Crystal & Symmetry & Theory & Intrinsic resistivity at 300 K [μΩ cm] \\
\hline
orthorhombic In2ScS4 & Imma & r²SCAN & 164 \\
orthorhombic Tc3Mo2Nb3 & Pmmm & r²SCAN & 6 \\